DFT results

RPBE//rev-vdW-DF2 run on NbCl5* dissociation into NbCl4* and Cl* on Si-terminated NbSi2(10-12) with 16.9 preadsorbed Nb atoms per nm², surface cell area 1.53 nm² (remark: the surface itself rearranges; counts from the reactant's rearranged layer; the top may be too high, as its layer is in a higher form than the reactant's; the layer is metastable; only an estimate, as no saddle converged; the clean surface's value is doubtful) finished: transition-state energy relative to that on the clean surface, both referenced to the gas phase = -4.06 eV
r2SCAN molecular dynamics run on clean Cu(111), one impact of a neutral 25 eV Cl atom, incidence: normal, aim offset: 0.1 Å from the highest Cu, impact parameters: 0.10 Å (Cu, top) and 1.36 Å (Cu, 2.1 Å below top), slab: 0 K (remark: not checked against measurements; an atom too slow to escape was removed all the same; a longer run might end differently; one trajectory, not a mean) finished: residual broken-bond count in the slab = 0.00
ωB97M-V//r2SCAN+rVV10 run on fluorine-terminated m-ZrO2(-111) with a F surface density of 18.0 nm⁻², reaction Zr(NMe2)4* → Zr vacancy + Zr(NMe2)4(g) at a top Zr atom (originally bonded to 6 F; already out on the surface, 6.4 Å from its lattice site), rebuilt surface structure, A_cell = 1.33 nm² (remark: not checked against measurements; includes a rearrangement of the surface; the surface has many rebuilt forms, and lower ones may exist; the surface is metastable, as it has a lower form) finished: ΔE_des of the etch product = 3.66 eV
ωB97M-V//r2SCAN+rVV10 run on β-ZrF4(100) bearing one additional ZrF4 unit, reaction Zr* + 4 F* + 3 SiI4(g) → ZrFI3(g) + 3 SiFI3(g) at the added Zr atom (originally bonded to 6 F), 1.54 nm² surface cell (remark: r2SCAN+rVV10 missed its lab check on which materials etch) finished: overall reaction energy per atom removed = 1.38 eV
HSE06 on r2SCAN geometries run on amorphous In-Ga-Zn oxide (In:Ga:Zn = 10:1:1), O atom (bonded to 2 In and 1 Ga; 2.85 Å from the defect) at interstitial H (charge -1; as a hydroxyl; nearest metals In at 2.7 Å, In at 2.8 Å, In at 2.8 Å, In at 3.0 Å and In at 3.0 Å) (remark: such values missed their lab check; a learned potential made the glass; metals trap two of the electrons, and in HSE06 such forms are almost never as stable as charge +1; includes a lasting rearrangement of the glass) finished: ¹⁷O QCC (C_Q) = 5.32 MHz
PBEsol on r2SCAN geometries run on Ni2Si in Pnma, Ir_Si (remark: not checked against measurements) finished: Ir impurity formation energy, referenced to bulk Ir and bulk Si = 2.88 eV
HSE06 on r2SCAN geometries run on amorphous indium-gallium oxide (2:1 In:Ga), O atom (of a hydroxyl; neighbours In at 2.09 Å (which has 5 O), In at 2.12 Å (6 O); H at 0.981 Å; 0.98 Å from the defect) at an O vacancy holding two H (charge +2; as one H on metal and a hydroxyl; the missing O was bonded to 2 In and 2 Ga; nearest metals Ga at 1.9 Å, In at 2.2 Å, In at 2.3 Å, Ga at 3.3 Å and Ga at 3.5 Å) (remark: such values missed their lab check; a learned potential made the glass; the sign means little, as η is near 1) finished: ¹⁷O QCC (C_Q) = 6.44 MHz, asymmetry parameter η of the electric field gradient tensor = 0.81
transition-state theory with Eckart tunneling on PW6B95-D3(BJ)//ωB97X-D3(BJ) run on gas-phase conversion of the N,N'-dimethylacetamidinate complex Ir(Me-amd)(CO)2 to IrH(Me-amd)I(CO)2 by oxidative addition of HI, Me-amd: N,N'-dimethylacetamidinate (remark: the same calculation in ωB97M-V missed its lab check on rates; overstated, as the saddle lies below the reactants; may be far slower at low pressure) finished: log10 k at 100 °C (high-pressure limit, k in cm³ molecule⁻¹ s⁻¹) = -13.9, log10 k at 200 °C (high-pressure limit, k in cm³ molecule⁻¹ s⁻¹) = -14.0, log10 k at 300 °C (high-pressure limit, k in cm³ molecule⁻¹ s⁻¹) = -14.0, log10 k at 400 °C (high-pressure limit, k in cm³ molecule⁻¹ s⁻¹) = -13.9